First-principles data

With r2SCAN+rVV10, we obtain for BaAg6Te4 (No. 8) a mean electron mass of 0.11 m_e.
Calculations on SrMnCl5 (No. 15) with r2SCAN+U+rVV10 yield a mean electron mass of 23.00 m_e.